HSE06+D3(BJ) gives AgO2F6 (P-1) (external pressure of 1 GPa) (remark: doubtful: the cell isn't fully relaxed) a largest atomic spin magnetic moment of 0.314 Bohr magnetons.

vdW-DF-cx+U predicts that CaPd2Pt2Ag (Imm2) has a density of states N(E) averaged over approximately E_F ± 0.2 eV of 0.594 states/eV per atom.

PBEsol gives IrAg3 (Pm-3m) an electron-phonon coupling parameter of 0.260 and a 300 K electron mean free path of 11.25 nm.

PET-OMAD-S (machine-learned potential) predicts that ZrTaMoSi6 (P2) has a formation energy of -0.57 eV atom⁻¹.

LAK predicts that MoZrCrRu (P4mm) has a density of states N(E) averaged over approximately E_F ± 0.2 eV of 0.431 states/eV per atom and an average Fermi velocity of 3.649 10⁵ m/s.

BEEF-vdW gives VNb2N3 (Cm) a cell volume per atom of 10.3 A^3/atom.

HSE12 predicts that Pt2AuAl (P4/mmm) has a cell volume per atom of 15.2 A^3/atom.

r2SCAN predicts that BaP2B2O7 (R-3m) has a formation energy of -2.48 eV atom⁻¹.

r2SCAN predicts that VRuNiAu (Pmmm) (remark: doubtful) has a magnetic moment of 0.05 μB/atom.

r2SCAN predicts that Li2H4O2BrI (Pmm2) (+1% uniaxial strain along [001]) has an elastic strain energy of 0.140 meV per atom and a longitudinal stress in uniaxial tension (+) or compression (−) of 0.313 GPa.

TM gives Zr4GeSn3 (P-43m) a density of states N(E) averaged over approximately E_F ± 0.2 eV of 0.474 states/eV per atom.

r2SCAN predicts that Pb2Sn2HgS5 (Cm) ((010)-plane biaxial strain: -0.75%) has a cell volume per atom of 25.6 A^3/atom.